Simulation summary

With PBEsol, we obtain for Zn3Mg2O5 (space group Imm2, no. 44) a ΔHf of -2.0 eV/atom.